Q: What does r2SCAN meta-GGA give for the 11 O atoms (those within 4 Å of the defect) at an O vacancy (charge 0; the missing O was bonded to 1 In, 1 Ga and 2 Zn; nearest metals Zn at 2.1 Å, Ga at 2.2 Å, In at 2.3 Å, Zn at 2.4 Å and Zn at 3.0 Å) in low-density amorphous InGaZnO4 (4.75 g/cm³) (remark: not checked against measurements; a learned potential made the glass)?
A: The average defect-induced change in the initial-state O 1s binding energy of the same atoms is -0.14 eV.

Task: estimate the r2SCAN meta-GGA result for the 12 O atoms (those within 4 Å of the defect) at an O vacancy (charge +2; the missing O was bonded to 1 In, 1 Ga and 1 Zn; nearest metals Zn at 2.1 Å, Ga at 2.4 Å, In at 2.5 Å, In at 3.0 Å and Zn at 3.0 Å) in amorphous phase of In-Ga-Zn-O with 4:2:3 cation stoichiometry (remark: not checked against measurements; a learned potential made the glass; without the cell's charged background, about 0.2 eV higher per unit of positive charge).
Answer: average defect-induced change in the initial-state O 1s binding energy of the same atoms 0.09 eV

Q: What does r2SCAN meta-GGA give for the 15 non-hydroxyl O atoms (those within 4 Å of the defect) at interstitial H (charge +1; as a hydroxyl; nearest metals Ga at 2.5 Å, Ga at 2.6 Å, Ga at 2.9 Å, Ga at 3.0 Å and Ga at 3.3 Å) in amorphous Ga2O3 (remark: not checked against measurements; a learned potential made the glass; without the cell's charged background, about 0.2 eV higher per unit of positive charge)?
A: The average defect-induced change in the initial-state O 1s binding energy of the same atoms is 0.16 eV.

Task: estimate the r2SCAN meta-GGA result for the 10 O atoms (those within 4 Å of the defect) at an O vacancy (charge 0; the missing O was bonded to 1 In and 3 Zn; nearest metals In at 1.2 Å, Zn at 2.0 Å, Zn at 2.4 Å, Zn at 2.8 Å and Zn at 3.3 Å) in amorphous phase of In-Ga-Zn-O with 3:1:1 cation stoichiometry (remark: not checked against measurements; a learned potential made the glass).
Answer: average defect-induced change in the initial-state O 1s binding energy of the same atoms -0.05 eV

Task: estimate the r2SCAN meta-GGA result for the 96 O atoms in amorphous In-Ga-Zn oxide (In:Ga:Zn = 3:1:2) (defect-free, quenched sample 3) (remark: not checked against measurements; a learned potential made the glass).
Answer: average initial-state chemical shift in O 1s binding energy for the 5 atoms coordinated to 3 In and 1 Ga, with respect to the mean over all oxygen atoms 0.18 eV, average initial-state chemical shift in O 1s binding energy for the 22 atoms coordinated to 3 In and 1 Zn, with respect to the mean over all oxygen atoms 0.00 eV, average initial-state O 1s binding energy shift of the 4 atoms coordinated by 4 In, relative to the average over all O atoms 0.04 eV, average initial-state O 1s binding energy shift of the 7 atoms coordinated by 1 In, 1 Ga and 1 Zn relative to the overall O average -0.12 eV, average initial-state O 1s binding energy shift of the 7 atoms coordinated by 1 In, 1 Ga and 2 Zn relative to the overall O average 0.27 eV and average initial-state chemical shift in O 1s binding energy for the 4 atoms coordinated to 1 In and 3 Zn, with respect to the mean over all oxygen atoms -0.11 eV

Q: What does r2SCAN meta-GGA give for the 13 O atoms (those within 4 Å of the defect) at an O vacancy holding one H (charge -1; as H on metal; the missing O was bonded to 3 Ga; nearest metals Ga at 1.8 Å, Ga at 2.2 Å, Ga at 2.4 Å, Ga at 2.8 Å and Zn at 3.2 Å) in amorphous phase of In-Ga-Zn-O with 1:4:1 cation stoichiometry (remark: not checked against measurements; a learned potential made the glass; it may ionize in a larger cell; metals trap two of the electrons, and in HSE06 such forms are almost never as stable as charge +1; without the cell's charged background, about 0.2 eV higher per unit of positive charge)?
A: The average defect-induced change in the initial-state O 1s binding energy of the same atoms is -0.19 eV.

Q: What does r2SCAN meta-GGA give for the 12 O atoms (those within 4 Å of the defect) at an O vacancy holding one H (charge +1; as H on metal; the missing O was bonded to 1 In, 1 Ga and 2 Zn; nearest metals Ga at 1.7 Å, Zn at 2.1 Å, Zn at 2.3 Å, In at 2.8 Å and Ga at 3.5 Å) in amorphous In-Ga-Zn oxide (In:Ga:Zn = 1:3:2) (remark: not checked against measurements; a learned potential made the glass; without the cell's charged background, about 0.2 eV higher per unit of positive charge)?
A: The average defect-induced change in the initial-state O 1s binding energy of the same atoms is 0.19 eV.

Task: estimate the r2SCAN meta-GGA result for the 11 non-hydroxyl O atoms (those within 4 Å of the defect) at interstitial H (charge -1; as a hydroxyl; nearest metals Zn at 2.5 Å, Zn at 2.5 Å, Zn at 2.5 Å, Zn at 2.6 Å and Zn at 3.1 Å) in amorphous phase of In-Ga-Zn-O with 1:1:4 cation stoichiometry (remark: not checked against measurements; a learned potential made the glass; metals trap two of the electrons, and in HSE06 such forms are almost never as stable as charge +1; without the cell's charged background, about 0.2 eV higher per unit of positive charge).
Answer: average defect-induced change in the initial-state O 1s binding energy of the same atoms -0.06 eV

Task: estimate the PBEsol on HSE06 geometries result for the model's 6 O atoms bonded to one Hf and one Si in the amorphous SiO2 on the channel's upper face in a stack of HfO2/SiO2/Si(001) (remark: atoms' shifts narrowly missed their lab check; one small model of the interface).
Answer: mean initial-state O 1s chemical shift referenced to the average binding energy in the interior of the amorphous SiO2 on the upper channel surface -0.51 eV, minimum initial-state O 1s BE shift vs. the mean BE inside a-SiO2 on the channel's top face -0.95 eV and upper end of the range of initial-state oxygen 1s XPS shifts from the mean peak position inside the amorphous SiO2 covering the channel's top face -0.14 eV